- β-ErH2 in Fm-3m: DFT-r2SCAN (remark: 4f moments left out) magnetic moment 0.00 μB/atom
- tetragonal perovskite PbVO3: r²SCAN+U magnetic moment 0.00 μB/atom
- Tm5Pd2Tl in Cmcm: DFT-r2SCAN (remark: 4f moments left out) magnetic moment 0.00 μB/atom
- CrV2O7 in C2: r²SCAN+U magnetic moment 0.20 μB/atom
- LuFe2Si2 in I4/mmm: DFT-r2SCAN magnetic moment 0.99 μB/atom
- α-NaVO3 in C2/c: DFT-r2SCAN magnetic moment 0.00 μB/atom
- ErPtIn in P-62m: DFT-r2SCAN (remark: 4f moments left out) magnetic moment 0.00 μB/atom
- Rh2PbSb in P-6m2: DFT-r2SCAN magnetic moment 0.00 μB/atom
- TlCdBr3 in Pnma: r²SCAN+rVV10 magnetic moment 0.00 μB/atom
- SrLa3AlTe3 in Pm-3m: r²SCAN+rVV10 magnetic moment 0.00 μB/atom
- Lu3Y2Pt2In in I-42m: DFT-r2SCAN magnetic moment 0.07 μB/atom
- NiPd2Al3 in Cmmm: DFT-r2SCAN magnetic moment 0.00 μB/atom
- Ca2PdTl in Fm-3m: DFT-r2SCAN magnetic moment 0.00 μB/atom
- NiIn2 in I4/mcm: DFT-r2SCAN magnetic moment 0.00 μB/atom
- MgPtIn in P-62m: DFT-r2SCAN magnetic moment 0.00 μB/atom
- CsAu3 in P-62m: DFT-PBE magnetic moment 0.00 μB/atom